{"compound": "BaRhPt2Ga4", "space_group": "R-3m", "system": "Pd substituting for Rh, 1 in 4", "method": "r²SCAN+SOC", "density of electronic states g(E) within roughly 0.4 eV on either side of the Fermi level [states/eV per atom]": 0.372}
{"compound": "ZrTiIr", "space_group": "C2/m", "method": "r2SCAN meta-GGA", "density of electronic states g(E) within roughly 0.4 eV on either side of the Fermi level [states/eV per atom]": 0.714}
{"compound": "pyrite-type PdF2", "method": "r2SCAN meta-GGA", "density of electronic states g(E) within roughly 0.4 eV on either side of the Fermi level [states/eV per atom]": 0.735}
{"compound": "InAl2Sb3", "space_group": "C2, #5", "method": "GGA-PBEsol", "volume per atom [Å^3/atom]": 31}
{"compound": "Ti8Nb", "space_group": "I4/mmm", "method": "PET-OMAD-S (machine-learned potential)", "remark": "doubtful: it relaxed to a cell whose proportions differ from the given one's by over 8%", "volume per atom [Å^3/atom]": 17}
{"compound": "YScGa", "space_group": "P4/nmm, #129", "system": "(100) face, slab thickness = 10.6 Å", "method": "HSE06 hybrid DFT", "density of electronic states g(E) within roughly 0.2 eV on either side of the Fermi level [states/eV per atom]": 0.974}
{"compound": "ZrNiAuAl", "space_group": "P-3m1", "system": "(10-10) surface, 14.7 Å film", "method": "DFT-LDA", "remark": "doubtful: it includes the strain energy of another functional's geometry", "surface energy [J/m²]": 2.5}
{"compound": "BaCoTe2O8", "space_group": "C2/m, #12", "system": "(100) face, slab thickness = 4.2 Å", "method": "r²SCAN+rVV10", "CBM depth below vacuum [eV]": 6.2}
{"compound": "Ti4CuGa5", "space_group": "P4/m, #83", "system": "(110) face, slab thickness = 4.4 Å", "method": "DFT-LDA", "density of electronic states g(E) within roughly 0.2 eV on either side of the Fermi level [states/eV per atom]": 1.281}
{"compound": "TiAgCu4", "space_group": "F-43m, #216", "system": "neutral copper-site vacancy, 24-atom host supercell", "method": "optB86b-vdW", "density of electronic states g(E) within roughly 0.4 eV on either side of the Fermi level [states/eV per atom]": 0.630}
{"compound": "CrCoIr2", "space_group": "P4/mmm, #123", "method": "PBEsol+DMFT", "max. long-lived d moment (PM state) [Bohr magnetons]": 1.159, "largest instantaneous d-shell moment m_inst [Bohr magnetons]": 2.351, "mass enhancement m*/m": 1.873}
{"compound": "NbW3S3Se5", "space_group": "P3m1", "system": "neutral Nb-on-W antisite (site 3 of 3), 36-atom cell, from the pure elements", "method": "r²SCAN+rVV10", "energy of formation [eV]": -1.0}
{"compound": "SrScCuTe3", "space_group": "P21/m, #11", "method": "optB88-vdW", "remark": "doubtful: it includes the strain energy of another functional's geometry", "enthalpy of formation [eV per atom]": -1.2}
{"compound": "BaPb4Se5", "space_group": "Immm", "system": "(010) surface, 9.3 Å film", "method": "GGA-PBEsol", "computed smallest direct gap [eV]": 1.058}
{"compound": "Ag4Sn", "space_group": "I4/m, #87", "system": "(101) face, slab thickness = 3.5 Å", "method": "GGA-PBEsol", "density of electronic states g(E) within roughly 0.2 eV on either side of the Fermi level [states/eV per atom]": 0.367}
{"compound": "SrPdP", "space_group": "P-6m2, #187", "system": "(11-20) face, slab thickness = 6.1 Å", "method": "HSE06 hybrid DFT", "work function Φ [eV]": 3.1}